| Compound | Symmetry | System | Functional | Result |
|---|---|---|---|---|
| ordered CsTe$_{0.5}$Se$_{1.5}$ | P2$_{1}$/c, monoclinic | - | AMSET without the carriers' screening of phonons (r2SCAN's bands fitted to HSE06's, with spin-orbit coupling) | relative contribution of polar optical phonons to hole scattering in the pure crystal at 600 K 98 %; ratio of the maximum p-type power factor along the best axis to the worst-axis power factor at the same carrier concentration (AMSET, 600 K) 6.8; p-type PF_max (AMSET, best axis, 600 K) 1.1 μW/(cm K²); electrical conductivity σ computed with AMSET for 10¹⁹ cm⁻³ hole doping at 600 K 1 S/cm; μ$_{h}$ (p = 10¹⁹ cm⁻³, 600 K, AMSET) 0.0 cm² V⁻¹ s⁻¹ |
| zincblende GaAs | - | - | AMSET without the carriers' screening of phonons (r2SCAN's bands fitted to HSE06's, with spin-orbit coupling) | relative contribution of polar optical phonons to hole scattering in the pure crystal at 600 K 86 %; ratio of the maximum p-type power factor along the best axis to the worst-axis power factor at the same carrier concentration (AMSET, 600 K) 1.0; p-type PF_max (AMSET, best axis, 600 K) 39.8 μW/(cm K²); electrical conductivity σ computed with AMSET for 10¹⁹ cm⁻³ hole doping at 600 K 135 S/cm; μ$_{h}$ (p = 10¹⁹ cm⁻³, 600 K, AMSET) 84 cm² V⁻¹ s⁻¹ |
| Ga$_{4}$GeAs$_{2}$Te | I$\bar{4}$2m, tetragonal | - | AMSET without the carriers' screening of phonons (r2SCAN's bands fitted to HSE06's, with spin-orbit coupling) | relative contribution of polar optical phonons to hole scattering in the pure crystal at 600 K 87 %; ratio of the maximum p-type power factor along the best axis to the worst-axis power factor at the same carrier concentration (AMSET, 600 K) 1.1; p-type PF_max (AMSET, best axis, 600 K) 34.4 μW/(cm K²); electrical conductivity σ computed with AMSET for 10¹⁹ cm⁻³ hole doping at 600 K 159 S/cm; μ$_{h}$ (p = 10¹⁹ cm⁻³, 600 K, AMSET) 99 cm² V⁻¹ s⁻¹ |
| AgCuCdSiTe$_{4}$ | I$\bar{4}$, tetragonal | - | AMSET without the carriers' screening of phonons (r2SCAN's bands fitted to HSE06's, with spin-orbit coupling) | relative contribution of polar optical phonons to hole scattering in the pure crystal at 600 K 91 %; ratio of the maximum p-type power factor along the best axis to the worst-axis power factor at the same carrier concentration (AMSET, 600 K) 1.1; p-type PF_max (AMSET, best axis, 600 K) 20.2 μW/(cm K²); electrical conductivity σ computed with AMSET for 10¹⁹ cm⁻³ hole doping at 600 K 78 S/cm; μ$_{h}$ (p = 10¹⁹ cm⁻³, 600 K, AMSET) 49 cm² V⁻¹ s⁻¹ |
| ZnIn2GeN4 | I-42m | - | AMSET without the carriers' screening of phonons (r2SCAN's bands fitted to HSE06's, with spin-orbit coupling) | relative contribution of polar optical phonons to hole scattering in the pure crystal at 600 K 91 %; ratio of the maximum p-type power factor along the best axis to the worst-axis power factor at the same carrier concentration (AMSET, 600 K) 1.3; p-type PF_max (AMSET, best axis, 600 K) 24.5 μW/(cm K²); electrical conductivity σ computed with AMSET for 10¹⁹ cm⁻³ hole doping at 600 K 15 S/cm; μ$_{h}$ (p = 10¹⁹ cm⁻³, 600 K, AMSET) 10 cm² V⁻¹ s⁻¹ |
| MgIn2Te4 | I-4 | - | AMSET without the carriers' screening of phonons (r2SCAN's bands fitted to HSE06's, with spin-orbit coupling) | relative contribution of polar optical phonons to hole scattering in the pure crystal at 600 K 92 %; ratio of the maximum p-type power factor along the best axis to the worst-axis power factor at the same carrier concentration (AMSET, 600 K) 1.0; p-type PF_max (AMSET, best axis, 600 K) 11.9 μW/(cm K²); electrical conductivity σ computed with AMSET for 10¹⁹ cm⁻³ hole doping at 600 K 27 S/cm; μ$_{h}$ (p = 10¹⁹ cm⁻³, 600 K, AMSET) 17 cm² V⁻¹ s⁻¹ |
| ordered CdTe$_{0.5}$Se$_{0.5}$ | P$\bar{4}$m2, tetragonal | - | AMSET without the carriers' screening of phonons (r2SCAN's bands fitted to HSE06's, with spin-orbit coupling) | relative contribution of polar optical phonons to hole scattering in the pure crystal at 600 K 94 %; ratio of the maximum p-type power factor along the best axis to the worst-axis power factor at the same carrier concentration (AMSET, 600 K) 1.1; p-type PF_max (AMSET, best axis, 600 K) 9.4 μW/(cm K²); electrical conductivity σ computed with AMSET for 10¹⁹ cm⁻³ hole doping at 600 K 24 S/cm; μ$_{h}$ (p = 10¹⁹ cm⁻³, 600 K, AMSET) 15 cm² V⁻¹ s⁻¹ |
| Ge$_{2}$TeS$_{2}$ | Cc, monoclinic | temperature: 600, bands: hse06, carriers: holes, doping: 19 | AMSET without the carriers' screening of phonons (r2SCAN's bands fitted to HSE06's, without spin-orbit coupling) | relative contribution of polar optical phonons to hole scattering in the pure crystal at 600 K 83 %; intrinsic hole–polar-phonon scattering rate at 600 K 240.5 per ps; thermoelectric power from AMSET for 10¹⁹ holes/cm³ at 600 K 452 μV/K |
| strontium tin selenide SrSn$_{3}$Se$_{4}$ | Pm, monoclinic | - | AMSET without the carriers' screening of phonons (r2SCAN's bands fitted to HSE06's, with spin-orbit coupling) | relative contribution of polar optical phonons to hole scattering in the pure crystal at 600 K 95 %; ratio of the maximum p-type power factor along the best axis to the worst-axis power factor at the same carrier concentration (AMSET, 600 K) 14.4; p-type PF_max (AMSET, best axis, 600 K) 8.8 μW/(cm K²); electrical conductivity σ computed with AMSET for 10¹⁹ cm⁻³ hole doping at 600 K 51 S/cm; μ$_{h}$ (p = 10¹⁹ cm⁻³, 600 K, AMSET) 32 cm² V⁻¹ s⁻¹ |
| Zn$_{2}$PN$_{3}$ | Cmc2$_{1}$, orthorhombic | - | AMSET without the carriers' screening of phonons (r2SCAN's bands fitted to HSE06's, with spin-orbit coupling) | relative contribution of polar optical phonons to hole scattering in the pure crystal at 600 K 96 %; ratio of the maximum p-type power factor along the best axis to the worst-axis power factor at the same carrier concentration (AMSET, 600 K) 2.3; p-type PF_max (AMSET, best axis, 600 K) 18.3 μW/(cm K²); electrical conductivity σ computed with AMSET for 10¹⁹ cm⁻³ hole doping at 600 K 13 S/cm; μ$_{h}$ (p = 10¹⁹ cm⁻³, 600 K, AMSET) 8 cm² V⁻¹ s⁻¹ |
| AsS$_{2}$ | P2$_{1}$, monoclinic | - | AMSET without the carriers' screening of phonons (r2SCAN's bands fitted to HSE06's, with spin-orbit coupling) | relative contribution of polar optical phonons to hole scattering in the pure crystal at 600 K 96 %; ratio of the maximum p-type power factor along the best axis to the worst-axis power factor at the same carrier concentration (AMSET, 600 K) 6.3; p-type PF_max (AMSET, best axis, 600 K) 9.1 μW/(cm K²); electrical conductivity σ computed with AMSET for 10¹⁹ cm⁻³ hole doping at 600 K 12 S/cm; μ$_{h}$ (p = 10¹⁹ cm⁻³, 600 K, AMSET) 7 cm² V⁻¹ s⁻¹ |
| Cu$_{2}$InGaSeS$_{3}$ | P1, triclinic | - | AMSET without the carriers' screening of phonons (r2SCAN's bands fitted to HSE06's, with spin-orbit coupling) | relative contribution of polar optical phonons to hole scattering in the pure crystal at 600 K 95 %; ratio of the maximum p-type power factor along the best axis to the worst-axis power factor at the same carrier concentration (AMSET, 600 K) 1.0; p-type PF_max (AMSET, best axis, 600 K) 28.7 μW/(cm K²); electrical conductivity σ computed with AMSET for 10¹⁹ cm⁻³ hole doping at 600 K 25 S/cm; μ$_{h}$ (p = 10¹⁹ cm⁻³, 600 K, AMSET) 16 cm² V⁻¹ s⁻¹ |
| cadmium zinc telluride Cd$_{2}$ZnTe$_{3}$ | Cc, monoclinic | temperature: 600, bands: hse06, carriers: holes, doping: 19 | AMSET without the carriers' screening of phonons (r2SCAN's bands fitted to HSE06's, without spin-orbit coupling) | relative contribution of polar optical phonons to hole scattering in the pure crystal at 600 K 90 %; intrinsic hole–polar-phonon scattering rate at 600 K 132.9 per ps; electrical conductivity σ computed with AMSET for 10¹⁹ cm⁻³ hole doping at 600 K 28 S/cm; thermoelectric power from AMSET for 10¹⁹ holes/cm³ at 600 K 457 μV/K |
| Ag$_{2}$Ga$_{2}$SeS$_{3}$ | C2, monoclinic | - | AMSET without the carriers' screening of phonons (r2SCAN's bands fitted to HSE06's, with spin-orbit coupling) | relative contribution of polar optical phonons to hole scattering in the pure crystal at 600 K 91 %; ratio of the maximum p-type power factor along the best axis to the worst-axis power factor at the same carrier concentration (AMSET, 600 K) 1.4; p-type PF_max (AMSET, best axis, 600 K) 8.3 μW/(cm K²); electrical conductivity σ computed with AMSET for 10¹⁹ cm⁻³ hole doping at 600 K 9 S/cm; μ$_{h}$ (p = 10¹⁹ cm⁻³, 600 K, AMSET) 6 cm² V⁻¹ s⁻¹ |
| CdSc2Se4 | Fd-3m | - | AMSET without the carriers' screening of phonons (r2SCAN's bands fitted to HSE06's, with spin-orbit coupling) | relative contribution of polar optical phonons to hole scattering in the pure crystal at 600 K 96 %; ratio of the maximum p-type power factor along the best axis to the worst-axis power factor at the same carrier concentration (AMSET, 600 K) 1.0; p-type PF_max (AMSET, best axis, 600 K) 7.7 μW/(cm K²); electrical conductivity σ computed with AMSET for 10¹⁹ cm⁻³ hole doping at 600 K 19 S/cm; μ$_{h}$ (p = 10¹⁹ cm⁻³, 600 K, AMSET) 12 cm² V⁻¹ s⁻¹ |
| CuAlGeSe$_{4}$ | I$\bar{4}$, tetragonal | - | AMSET without the carriers' screening of phonons (r2SCAN's bands fitted to HSE06's, with spin-orbit coupling) | relative contribution of polar optical phonons to hole scattering in the pure crystal at 600 K 94 %; ratio of the maximum p-type power factor along the best axis to the worst-axis power factor at the same carrier concentration (AMSET, 600 K) 1.1; p-type PF_max (AMSET, best axis, 600 K) 24.3 μW/(cm K²); electrical conductivity σ computed with AMSET for 10¹⁹ cm⁻³ hole doping at 600 K 22 S/cm; μ$_{h}$ (p = 10¹⁹ cm⁻³, 600 K, AMSET) 14 cm² V⁻¹ s⁻¹ |